First-principles data

* B1 LiCl, ε_[111] = -1%, uniaxial: PBE elastic strain energy 0.325 meV per atom, uniaxial stress (+ tensile, − compressive) -0.607 GPa